First-principles data

PW91 predicts that substitutional Cd on the Ag site (site 3 of 4) in AgAlTe₂ [Pm] (with 12.5% cadmium) has an electronic DOS in a window of about ±0.4 eV centered on the Fermi energy of 0.464 states/eV per atom.